First-principles data

Q: What does PET-MAD-S 1.6 (machine-learned potential) give for In12C2PN3 [P1]?
A: The incompressibility is 77 GPa.